DFT results

Within HSE06 on r2SCAN geometries, an O atom (bonded to 1 In, 1 Ga and 1 Zn at 1.83 to 2.06 Å) in reduced-density amorphous InGaZnO4 (ρ = 4.75 g cm⁻³) (no defects, quench #7) (remark: such values missed their lab check; a learned potential made the glass; the sign means little, as η is near 1) is found to have a C_Q(¹⁷O) of 5.57 MHz.